crystal  system  method  remark  N 1s BE (vs. E_F, one-point calibration to experiment) [eV]  ΔBE(N 1s) vs. the substrate peak [eV]
pristine TiN(100)  N atom (in H6NSi2; bonded to 2 Si, and to Ti of the surface) of the adsorbed product of the step SiH3(NSi2H6) → SiH3* + NSi2H6*, θ = 0.86 nm⁻²  PBEsol ΔSCF on r2SCAN+rVV10 geometries  its lab check passed, but had no case like this; the program warned about the relaxation's electronic state; the product may have lower forms  397.80  0.37